Simulation summary

| formula | symmetry | case | method | remark | result |
|---|---|---|---|---|---|
| CsLaS2 | P63/mmc, no. 194 | - | DFT-PBEsol | - | bulk elastic modulus 40 GPa |
| V6Mo3Al2Zn | Immm | - | DFT-r2SCAN | - | bulk elastic modulus 194 GPa |
| BaIn2AgZn | I4mm, no. 107 | lattice parameters set to BaMg2AgZn values | r2SCAN+D3(BJ)+SOC | - | D(E) averaged from about 0.2 eV below to about 0.2 eV above EF 0.477 states/eV per atom |
| Sn7PbO12 | P1, no. 1 | - | r2SCAN+rVV10 | - | electron effective mass 0.95 m₀ |
| LaRh2Si2P | I4/mmm, no. 139 | - | MACE-MPA-0 (machine-learned potential) | - | elastic stiffness coefficient c44 22.51 GPa; Hill-averaged Poisson ratio 0.317 |
| Ga2AlAsSe3 | Cm, no. 8 | - | PBE0-1/3 | - | theoretical energy gap 2.52 eV |
| ordered Si1.5Ge0.5C3 | Cm, no. 8 | (100) in-plane biaxial strain of +1.5% | DFT-r2SCAN | - | theoretical lowest direct bandgap 1.307 eV |
| half-Heusler ZrIrAs | - | - | DFT (LDA) | - | volume 18.5 Å^3/atom |
| CaPdO3 | P6322, no. 182 | - | SCAN+rVV10 | doubtful | electron effective mass 2.00 m₀ |
| ordered InP0.5Sb0.5 | P3m1, no. 156 | - | PET-MAD-S 1.6 (machine-learned potential) | - | elastic stiffness coefficient c44 20.34 GPa; Hill-averaged Poisson ratio 0.300; estimated Vickers hardness (empirical correlation) 3.637 GPa; longitudinal sound speed in the polycrystalline material 3.996 km/s; shear sound speed (polycrystalline) 2.137 km/s; θD from the mean sound velocity 228.4 K |
| LiYS2 | I41/amd, no. 141 | - | DFT-PBEsol | without LO-TO splitting | top zone-centre optical mode 293 1/cm |
| PdRhCo3 | Cmmm, no. 65 | - | DFT-r2SCAN | doubtful: it includes the strain energy of another functional's geometry | heat of formation 0.04 eV per atom |
| Pt2NiCuAl2 | R3m, no. 160 | - | DFT (LDA) | doubtful: it includes the strain energy of another functional's geometry | heat of formation -0.37 eV per atom |
| Sn2PbSi5 | Cm, no. 8 | - | DFT-PBEsol | - | volume 25.5 Å^3/atom |
| Ga3AlN2Sb2 | R3m, no. 160 | - | HISS | - | theoretical energy gap 0.00 eV |
| SrMgAl | P4/nmm | - | HISS | - | theoretical energy gap 0.00 eV |